Relaxed structures from a DFT study of CoCp2 adsorbed on β-Si3N4(0001) with 6.0 OH and 6.0 NH per nm²

They can include metastable forms and reference structures, such as a clean host or a free molecule. Learned potentials proposed many of the starting structures, and made any amorphous part.

A slab (C10CoH46N60O9Si45, net moment 1 μB), relaxed in r2SCAN+rVV10 with the first 60 atoms held:
171
Lattice="13.1581 0 0 -6.5791 11.3953 0 0 0 29" pbc="T T F"
H 10.907 0.976 5
H 6.859 1.361 5
H 1.971 1.461 5
H 4.328 4.775 5
H 0.28 5.159 5
H 8.55 5.26 5
H -2.251 8.573 5
H 6.859 8.957 5
H 1.971 9.058 5
H 4.546 1.866 5.36
H -0.657 2.727 5.36
H 9.268 3.005 5.359
H -2.033 5.664 5.36
H 5.922 6.525 5.36
H 2.689 6.803 5.359
H 4.546 9.463 5.36
H -0.657 10.323 5.36
H -3.89 10.602 5.359
N 8.772 0 6.197
Si 10.487 0.212 6.197
Si 7.731 1.379 6.197
Si 1.52 2.207 6.197
N -0.203 2.392 6.197
N 4.609 2.426 6.197
N 8.752 2.779 6.197
N 2.193 3.798 6.197
Si 3.908 4.011 6.197
Si 1.152 5.177 6.197
Si 8.099 6.006 6.197
N -1.97 6.225 6.197
N 6.376 6.191 6.197
N 2.173 6.577 6.197
N -4.386 7.597 6.197
Si -2.672 7.809 6.197
Si 7.731 8.975 6.197
Si 1.52 9.804 6.197
N -0.203 9.989 6.197
N 4.609 10.023 6.197
N -4.406 10.375 6.197
N 4.386 0 7.649
N 10.985 1.02 7.649
N 1.97 1.372 7.649
N 6.782 1.406 7.649
Si 5.059 1.591 7.649
Si -1.152 2.42 7.649
Si 9.251 3.586 7.649
N -2.193 3.799 7.649
N 4.406 4.818 7.649
N 0.203 5.205 7.649
N 8.549 5.171 7.649
Si -1.52 5.389 7.649
Si 5.427 6.218 7.649
Si 2.672 7.384 7.649
N 4.386 7.597 7.649
N -2.173 8.617 7.649
N 1.97 8.969 7.649
N 6.782 9.003 7.649
Si 5.059 9.188 7.649
Si -1.152 10.017 7.649
Si -3.908 11.183 7.649
N 8.773 0 9.12
Si 10.492 0.199 9.098
Si 7.74 1.391 9.098
Si 1.503 2.209 9.097
N -0.223 2.397 9.101
N 4.614 2.408 9.101
N 8.764 2.794 9.102
N 2.192 3.798 9.12
Si 3.913 3.996 9.098
Si 1.159 5.189 9.099
Si 8.085 6.009 9.1
N -1.966 6.206 9.101
N 6.359 6.194 9.1
N 2.186 6.589 9.099
N -4.386 7.598 9.115
Si -2.665 7.795 9.098
Si 7.74 8.988 9.097
Si 1.505 9.806 9.098
N -0.221 9.994 9.099
N 4.611 10.005 9.098
N -4.392 10.388 9.1
N 1.946 1.376 10.547
N 6.799 1.421 10.549
N 4.415 4.791 10.55
N -2.161 8.591 10.548
N 1.941 8.971 10.549
N 6.797 9.029 10.545
N 10.997 0.992 10.551
Si 5.081 1.586 10.564
Si -1.167 2.404 10.567
Si 9.239 3.607 10.57
N 0.219 5.227 10.551
N 8.525 5.181 10.554
Si -1.504 5.386 10.568
Si 5.413 6.201 10.562
Si 2.665 7.402 10.561
Si 5.077 9.181 10.558
Si -1.163 10.001 10.563
Si -3.912 11.202 10.562
N 4.387 -0.001 10.663
N 10.963 3.798 10.669
N 4.386 7.594 10.657
Si 10.47 0.215 12.015
Si 7.733 1.359 12.015
Si 1.539 2.216 12.012
N -0.163 2.414 11.968
N 4.57 2.444 11.97
N 8.741 2.736 11.961
Si 3.892 4.019 12.017
Si 1.154 5.158 12.015
Si 8.11 6.022 12.018
N -2.011 6.245 11.975
N 6.406 6.215 11.971
N 2.182 6.531 11.968
Si -2.692 7.821 12.014
Si 7.729 8.962 12.012
Si 1.536 9.812 12.017
N -0.168 10.013 11.971
N 4.562 10.032 11.962
N -4.403 10.338 11.971
N 2.194 3.798 12.147
N -4.389 7.606 12.121
N 2.193 11.392 12.144
H 4.116 1.823 12.638
H -0.466 3.119 12.639
H -2.476 5.631 12.647
H 2.953 6.438 12.629
H 6.102 6.93 12.633
H 4.099 9.411 12.626
H -3.629 10.233 12.629
H -0.472 10.727 12.632
H 9.452 2.735 12.689
H 1.885 0.431 13.229
H 5.262 5.202 13.247
H -0.564 5.755 13.228
H 1.87 8.031 13.245
H -1.322 8.999 13.248
H 6.019 9.557 13.24
O 10.932 1.041 13.339
O 6.758 1.308 13.326
H 11.85 1.348 13.311
O 2.059 1.384 13.318
H 6.044 1.962 13.276
O 4.346 4.888 13.322
O 0.175 5.129 13.321
O -2.24 8.693 13.318
O 6.748 8.92 13.315
O 2.059 8.98 13.321
O 8.65 5.286 13.361
H 8.431 4.366 13.541
H -1.99 3.593 13.94
C 10.698 3.755 14.898
H 9.211 2.081 15.036
H 0.344 1.759 15.199
C 9.629 2.988 15.446
H -1.398 5.593 15.637
C -2.154 4.838 15.792
H 11.617 0.126 16.245
C -0.106 1.84 16.178
Co 11.386 2.952 16.631
C 12.092 0.956 16.743
C 9.393 3.505 16.746
C 10.207 4.675 16.937
H 0.979 3.612 17.028
C 0.26 2.82 17.166
H 8.693 3.107 17.465
H -2.929 5.29 17.823
C 11.76 1.474 18.019
C -0.545 2.602 18.296
H 11.017 1.073 18.692
H -0.557 3.193 19.199

A slab (C10CoH46N60O9Si45, net moment 1 μB), relaxed in r2SCAN+rVV10 with the first 60 atoms held:
171
Lattice="13.1581 0 0 -6.5791 11.3953 0 0 0 29" pbc="T T F"
H 10.907 0.976 5
H 6.859 1.361 5
H 1.971 1.461 5
H 4.328 4.775 5
H 0.28 5.159 5
H 8.55 5.26 5
H -2.251 8.573 5
H 6.859 8.957 5
H 1.971 9.058 5
H 4.546 1.866 5.36
H -0.657 2.727 5.36
H 9.268 3.005 5.359
H -2.033 5.664 5.36
H 5.922 6.525 5.36
H 2.689 6.803 5.359
H 4.546 9.463 5.36
H -0.657 10.323 5.36
H -3.89 10.602 5.359
N 8.772 0 6.197
Si 10.487 0.212 6.197
Si 7.731 1.379 6.197
Si 1.52 2.207 6.197
N -0.203 2.392 6.197
N 4.609 2.426 6.197
N 8.752 2.779 6.197
N 2.193 3.798 6.197
Si 3.908 4.011 6.197
Si 1.152 5.177 6.197
Si 8.099 6.006 6.197
N -1.97 6.225 6.197
N 6.376 6.191 6.197
N 2.173 6.577 6.197
N -4.386 7.597 6.197
Si -2.672 7.809 6.197
Si 7.731 8.975 6.197
Si 1.52 9.804 6.197
N -0.203 9.989 6.197
N 4.609 10.023 6.197
N -4.406 10.375 6.197
N 4.386 0 7.649
N 10.985 1.02 7.649
N 1.97 1.372 7.649
N 6.782 1.406 7.649
Si 5.059 1.591 7.649
Si -1.152 2.42 7.649
Si 9.251 3.586 7.649
N -2.193 3.799 7.649
N 4.406 4.818 7.649
N 0.203 5.205 7.649
N 8.549 5.171 7.649
Si -1.52 5.389 7.649
Si 5.427 6.218 7.649
Si 2.672 7.384 7.649
N 4.386 7.597 7.649
N -2.173 8.617 7.649
N 1.97 8.969 7.649
N 6.782 9.003 7.649
Si 5.059 9.188 7.649
Si -1.152 10.017 7.649
Si -3.908 11.183 7.649
Si 10.493 0.198 9.097
Si 7.74 1.388 9.098
Si 1.504 2.209 9.098
N -0.221 2.401 9.097
N 4.616 2.409 9.101
N 8.764 2.791 9.1
N 2.193 3.798 9.121
Si 3.913 3.996 9.1
Si 1.161 5.189 9.098
Si 8.083 6.009 9.098
N -1.966 6.208 9.1
N 6.357 6.195 9.101
N 2.187 6.589 9.1
N -4.386 7.597 9.121
Si -2.665 7.797 9.099
Si 7.741 8.989 9.098
Si 1.505 9.805 9.098
N -0.221 9.993 9.101
N 4.615 10.005 9.101
N -4.392 10.389 9.1
N 2.194 11.394 9.114
N 10.999 0.995 10.545
N 1.938 1.375 10.55
N 6.803 1.421 10.549
N 1.942 8.97 10.548
Si 5.083 1.589 10.569
Si -1.167 2.409 10.558
Si 9.24 3.606 10.563
N 4.409 4.795 10.551
N 0.22 5.228 10.55
N 8.519 5.176 10.55
Si -1.501 5.386 10.562
Si 5.412 6.201 10.564
Si 2.665 7.402 10.563
N -2.162 8.591 10.552
N 6.801 9.025 10.55
Si 5.08 9.183 10.564
Si -1.162 10.004 10.567
Si -3.91 11.205 10.563
N 4.388 0.001 10.662
N 10.96 3.801 10.659
N 4.386 7.597 10.664
Si 10.475 0.221 12.01
Si 7.734 1.358 12.014
Si 1.53 2.218 12.016
N -0.173 2.433 11.96
N 4.576 2.453 11.959
N 8.753 2.739 11.973
Si 3.891 4.014 12.019
Si 1.151 5.157 12.019
Si 8.113 6.016 12.017
N -2.013 6.24 11.97
N 6.41 6.218 11.971
N 2.179 6.532 11.971
Si -2.688 7.817 12.017
Si 7.733 8.957 12.017
Si 1.538 9.816 12.014
N -0.167 10.013 11.975
N 4.576 10.04 11.972
N -4.395 10.33 11.969
N -4.386 7.596 12.147
N 2.202 11.393 12.119
N 2.191 3.797 12.154
H 9.527 2.638 12.63
H -0.479 3.144 12.623
H -2.481 5.619 12.63
H 2.951 6.436 12.63
H 6.101 6.928 12.634
H 4.101 9.422 12.63
H -3.616 10.234 12.621
H 4.253 1.84 12.706
H -0.47 10.717 12.651
H 1.831 0.417 13.203
H 11.844 1.408 13.236
H 8.456 4.232 13.23
H -0.56 5.763 13.239
H 1.877 8.038 13.243
H -1.324 9.017 13.247
H 6.021 9.558 13.237
O 10.929 1.093 13.314
O 6.819 1.239 13.345
O 1.995 1.368 13.324
O 4.342 4.885 13.327
O 0.169 5.126 13.322
H 5.262 5.186 13.258
O 8.635 5.183 13.32
O -2.233 8.682 13.326
O 6.755 8.926 13.323
O 2.068 8.988 13.318
H 6.156 1.897 13.58
H -3.027 10.998 14.718
H 3.627 2.281 15.078
C 4.345 0.155 15.199
C 4.398 1.583 15.365
C -1.045 10.977 15.743
H -0.794 9.927 15.759
C 5.549 1.863 16.133
C 6.244 0.625 16.375
H 5.852 2.835 16.493
H 7.169 0.524 16.923
Co 4.348 0.54 17.207
H -4.55 10.386 17.479
H 1.792 1.656 17.805
C -3.868 11.014 18.034
C 2.572 1.037 18.22
H -2.363 9.551 18.806
C -2.725 10.565 18.754
C 3.688 1.474 18.954
H 3.919 2.493 19.223
C 4.501 0.322 19.256
H 5.432 0.34 19.802
